Simulation summary

According to DFT (r2SCAN), Sr2Pd5Sb3 [Ibam] has a Sr 4d partial density of states at the Fermi level per eV per Sr atom of 0.49, a Pd 4d partial density of states at the Fermi level per eV per Pd atom of 0.39, a Sb 5s partial density of states at the Fermi level per eV per Sb atom of 0.050 and a Sb 5p partial density of states at the Fermi level per eV per Sb atom of 0.71. At the DFT (r2SCAN) level, ZrCuGa2 [P4/mmm] shows a Zr 4d partial density of states at the Fermi level per eV per Zr atom of 0.73, a Cu 3d partial density of states at the Fermi level per eV per Cu atom of 0.13, a Ga 4s partial density of states at the Fermi level per eV per Ga atom of 0.014 and a Ga 4p partial density of states at the Fermi level per eV per Ga atom of 0.16. At the DFT (r2SCAN) level, Nb2RhPt6 [C2/m] shows a Nb 4d partial density of states at the Fermi level per eV per Nb atom of 0.44, a Rh 4d partial density of states at the Fermi level per eV per Rh atom of 0.66 and a Pt 5d partial density of states at the Fermi level per eV per Pt atom of 0.41. According to r2SCAN+rVV10, Pr7C3Br10 [P-1] has a Pr 5d partial density of states at the Fermi level per eV per Pr atom of 0.34, a C 2p partial density of states at the Fermi level per eV per C atom of 0.006 and a Br 4p partial density of states at the Fermi level per eV per Br atom of 0.024. According to DFT (r2SCAN), WPt12Ga3 [P4/mmm] has a W 5d partial density of states at the Fermi level per eV per W atom of 1.12, a Pt 5d partial density of states at the Fermi level per eV per Pt atom of 0.53, a Ga 4s partial density of states at the Fermi level per eV per Ga atom of 0.021 and a Ga 4p partial density of states at the Fermi level per eV per Ga atom of 0.069. According to DFT (r2SCAN), La6Rh2C [P2_1/c] has a La 5d partial density of states at the Fermi level per eV per La atom of 1.06, a La 4f partial density of states at the Fermi level per eV per La atom of 0.091, a Rh 4d partial density of states at the Fermi level per eV per Rh atom of 0.34 and a C 2p partial density of states at the Fermi level per eV per C atom of 0.27. According to DFT (r2SCAN), Zr6PdZn [I4/mmm] has a Zr 4d partial density of states at the Fermi level per eV per Zr atom of 0.60, a Pd 4d partial density of states at the Fermi level per eV per Pd atom of 0.12 and a Zn 3d partial density of states at the Fermi level per eV per Zn atom of 0.008. At the DFT (r2SCAN) level, La2YNi2B2N3 [I4/mmm] shows a La 5d partial density of states at the Fermi level per eV per La atom of 0.49, a La 4f partial density of states at the Fermi level per eV per La atom of 0.078, an Y 4d partial density of states at the Fermi level per eV per Y atom of 0.31, a Ni 3d partial density of states at the Fermi level per eV per Ni atom of 0.75, a B 2p partial density of states at the Fermi level per eV per B atom of 0.38 and a N 2p partial density of states at the Fermi level per eV per N atom of 0.15. According to DFT (r2SCAN), Y2Ir12Si7 [P-3] has an Y 4d partial density of states at the Fermi level per eV per Y atom of 0.21, an Ir 5d partial density of states at the Fermi level per eV per Ir atom of 0.25 and a Si 3p partial density of states at the Fermi level per eV per Si atom of 0.13. At the DFT (r2SCAN) level, Sc6As2Te3Se [C2/m] shows a Sc 3d partial density of states at the Fermi level per eV per Sc atom of 0.83, an As 4s partial density of states at the Fermi level per eV per As atom of 0.005, an As 4p partial density of states at the Fermi level per eV per As atom of 0.050, a Te 5s partial density of states at the Fermi level per eV per Te atom of 0.005, a Te 5p partial density of states at the Fermi level per eV per Te atom of 0.074 and a Se 4p partial density of states at the Fermi level per eV per Se atom of 0.033. At the DFT (r2SCAN) level, TmFe4Al8 [I4/mmm] shows a Tm 5d partial density of states at the Fermi level per eV per Tm atom of 0.49, a Fe 3d partial density of states at the Fermi level per eV per Fe atom of 0.86 and an Al 3p partial density of states at the Fermi level per eV per Al atom of 0.18. According to DFT (r2SCAN), WMo3 [R-3m] has a W 5d partial density of states at the Fermi level per eV per W atom of 0.37 and a Mo 4d partial density of states at the Fermi level per eV per Mo atom of 0.46. According to DFT (r2SCAN), Zn2Ga8Al3 [Cmmm] has a Zn 3d partial density of states at the Fermi level per eV per Zn atom of 0.014, a Ga 4s partial density of states at the Fermi level per eV per Ga atom of 0.095, a Ga 4p partial density of states at the Fermi level per eV per Ga atom of 0.26 and an Al 3p partial density of states at the Fermi level per eV per Al atom of 0.17. At the DFT (r2SCAN) level, BaAgGa [P2_13] shows a Ba 5d partial density of states at the Fermi level per eV per Ba atom of 0.30, an Ag 4d partial density of states at the Fermi level per eV per Ag atom of 0.025, a Ga 4s partial density of states at the Fermi level per eV per Ga atom of 0.013 and a Ga 4p partial density of states at the Fermi level per eV per Ga atom of 0.33. According to DFT (r2SCAN), BaMg5In2 [Immm] has a Ba 5d partial density of states at the Fermi level per eV per Ba atom of 0.58, an In 5s partial density of states at the Fermi level per eV per In atom of 0.031 and an In 5p partial density of states at the Fermi level per eV per In atom of 0.62. At the DFT (r2SCAN) level, Ca6Ga2Sb [Immm] shows a Ca 3d partial density of states at the Fermi level per eV per Ca atom of 0.37, a Ga 4s partial density of states at the Fermi level per eV per Ga atom of 0.026, a Ga 4p partial density of states at the Fermi level per eV per Ga atom of 0.53, a Sb 5s partial density of states at the Fermi level per eV per Sb atom of 0.016 and a Sb 5p partial density of states at the Fermi level per eV per Sb atom of 0.14. At the DFT (r2SCAN) level, Co2RhAl8 [Immm] shows a Co 3d partial density of states at the Fermi level per eV per Co atom of 0.38, a Rh 4d partial density of states at the Fermi level per eV per Rh atom of 0.16 and an Al 3p partial density of states at the Fermi level per eV per Al atom of 0.13. At the DFT (r2SCAN) level, Zr4NiIr [I422] shows a Zr 4d partial density of states at the Fermi level per eV per Zr atom of 1.30, a Ni 3d partial density of states at the Fermi level per eV per Ni atom of 0.54 and an Ir 5d partial density of states at the Fermi level per eV per Ir atom of 0.40. According to DFT (r2SCAN), La3Rh2Zn [P4/mmm] has a La 5d partial density of states at the Fermi level per eV per La atom of 0.64, a La 4f partial density of states at the Fermi level per eV per La atom of 0.076, a Rh 4d partial density of states at the Fermi level per eV per Rh atom of 0.28 and a Zn 3d partial density of states at the Fermi level per eV per Zn atom of 0.012. At the DFT (r2SCAN) level, MgCu2Au6 [C2/m] shows a Cu 3d partial density of states at the Fermi level per eV per Cu atom of 0.099 and an Au 5d partial density of states at the Fermi level per eV per Au atom of 0.070. At the DFT (r2SCAN) level, YRh4B [P6/mmm] shows an Y 4d partial density of states at the Fermi level per eV per Y atom of 0.35, a Rh 4d partial density of states at the Fermi level per eV per Rh atom of 0.99 and a B 2p partial density of states at the Fermi level per eV per B atom of 0.28. According to DFT (r2SCAN), Nb5Ni4As4 [I4/m] has a Nb 4d partial density of states at the Fermi level per eV per Nb atom of 0.65, a Ni 3d partial density of states at the Fermi level per eV per Ni atom of 0.56, an As 4s partial density of states at the Fermi level per eV per As atom of 0.014 and an As 4p partial density of states at the Fermi level per eV per As atom of 0.099. At the DFT (r2SCAN) level, BaRuRhGe2 [I-4m2] shows a Ba 5d partial density of states at the Fermi level per eV per Ba atom of 0.29, a Ru 4d partial density of states at the Fermi level per eV per Ru atom of 0.64, a Rh 4d partial density of states at the Fermi level per eV per Rh atom of 0.27, a Ge 4s partial density of states at the Fermi level per eV per Ge atom of 0.042 and a Ge 4p partial density of states at the Fermi level per eV per Ge atom of 0.23. According to r2SCAN+U, BiCuNiO4 [Imma] has a Bi 6s partial density of states at the Fermi level per eV per Bi atom of 0.002, a Bi 6p partial density of states at the Fermi level per eV per Bi atom of 0.001, a Cu 3d partial density of states at the Fermi level per eV per Cu atom of 0.39, a Ni 3d partial density of states at the Fermi level per eV per Ni atom of 0.011 and an O 2p partial density of states at the Fermi level per eV per O atom of 0.036. At the DFT (r2SCAN) level, Y2ScAg [Imm2] shows an Y 4d partial density of states at the Fermi level per eV per Y atom of 1.47, a Sc 3d partial density of states at the Fermi level per eV per Sc atom of 1.48 and an Ag 4d partial density of states at the Fermi level per eV per Ag atom of 0.13. At the DFT (r2SCAN) level, Mg14HfAl [Amm2] shows a Hf 5d partial density of states at the Fermi level per eV per Hf atom of 1.57 and an Al 3p partial density of states at the Fermi level per eV per Al atom of 0.33. According to DFT (r2SCAN), LaMg6In6 [Immm] has a La 5d partial density of states at the Fermi level per eV per La atom of 0.53, a La 4f partial density of states at the Fermi level per eV per La atom of 0.17, an In 5s partial density of states at the Fermi level per eV per In atom of 0.095 and an In 5p partial density of states at the Fermi level per eV per In atom of 0.37. According to DFT (r2SCAN), PrOs2Si2 [I4/mmm] has a Pr 5d partial density of states at the Fermi level per eV per Pr atom of 0.50, an Os 5d partial density of states at the Fermi level per eV per Os atom of 0.62 and a Si 3p partial density of states at the Fermi level per eV per Si atom of 0.15. At the DFT (r2SCAN) level, Ba3Ni2Zn4 [C2/m] shows a Ba 5d partial density of states at the Fermi level per eV per Ba atom of 0.96, a Ni 3d partial density of states at the Fermi level per eV per Ni atom of 0.51 and a Zn 3d partial density of states at the Fermi level per eV per Zn atom of 0.009. At the DFT (r2SCAN) level, Y6AuIn5 [Cmmm] shows an Y 4d partial density of states at the Fermi level per eV per Y atom of 1.01, an Au 5d partial density of states at the Fermi level per eV per Au atom of 0.23, an In 5s partial density of states at the Fermi level per eV per In atom of 0.038 and an In 5p partial density of states at the Fermi level per eV per In atom of 0.25. According to DFT (r2SCAN), LaPtSiN [P4/nmm] has a La 5d partial density of states at the Fermi level per eV per La atom of 0.43, a La 4f partial density of states at the Fermi level per eV per La atom of 0.095, a Pt 5d partial density of states at the Fermi level per eV per Pt atom of 0.48, a Si 3p partial density of states at the Fermi level per eV per Si atom of 0.25 and a N 2p partial density of states at the Fermi level per eV per N atom of 0.089. At the DFT (r2SCAN) level, LaPt2Au4 [I4/mmm] shows a La 5d partial density of states at the Fermi level per eV per La atom of 0.69, a La 4f partial density of states at the Fermi level per eV per La atom of 0.076, a Pt 5d partial density of states at the Fermi level per eV per Pt atom of 0.33 and an Au 5d partial density of states at the Fermi level per eV per Au atom of 0.080.